When Mn2IrSi in F-43m is calculated with PBEsol (remark: without LO-TO splitting), the ω_max(Γ) is 310 cm-1.